{"formula": "Rh₄Zn₃Ga", "sg": "I4/mmm, tetragonal", "xc": "r2SCAN", "interband ε_2 at 3 eV": 12, "interband ε_2 at 5 eV": 3.9}
{"formula": "ScMoB₂", "sg": "Amm2, orthorhombic", "xc": "r2SCAN", "interband ε_2 at 0.5 eV": 21, "interband ε_2 at 0.75 eV": 7.9, "interband ε_2 at 1 eV": 2.8, "interband ε_2 at 1.25 eV": 5.7, "interband ε_2 at 1.5 eV": 12, "interband ε_2 at 2 eV": 17}
{"formula": "Ba₂Mg₄In₃Sn", "sg": "P4̄m2, tetragonal", "xc": "r2SCAN", "interband ε_2 at 0.5 eV": 66, "interband ε_2 at 0.75 eV": 33, "interband ε_2 at 1 eV": 22, "interband ε_2 at 1.25 eV": 13, "interband ε_2 at 1.5 eV": 11, "interband ε_2 at 2 eV": 15}
{"formula": "Ti₃NbPd", "sg": "C2/m, monoclinic", "xc": "r2SCAN", "interband ε_2 at 3 eV": 17, "interband ε_2 at 5 eV": 10}
{"formula": "PdTi3Se6", "sg": "R-3", "xc": "r2SCAN", "interband ε_2 at 0.5 eV": 31, "interband ε_2 at 0.75 eV": 30, "interband ε_2 at 1 eV": 21, "interband ε_2 at 1.25 eV": 12, "interband ε_2 at 1.5 eV": 12, "interband ε_2 at 2 eV": 12}
{"formula": "La₃Ir₃Sb₄", "sg": "I4̄3d, cubic", "xc": "r2SCAN", "interband ε_2 at 3 eV": 12, "interband ε_2 at 5 eV": 11}
{"formula": "Ca₂PdIn₆", "sg": "P3̄m1, trigonal", "xc": "r2SCAN", "interband ε_2 at 0.5 eV": 97, "interband ε_2 at 0.75 eV": 69, "interband ε_2 at 1 eV": 54, "interband ε_2 at 1.25 eV": 36, "interband ε_2 at 1.5 eV": 23, "interband ε_2 at 2 eV": 13}
{"formula": "Hf₂ZrMo", "sg": "P4/mmm, tetragonal", "xc": "r2SCAN", "interband ε_2 at 3 eV": 14, "interband ε_2 at 5 eV": 12}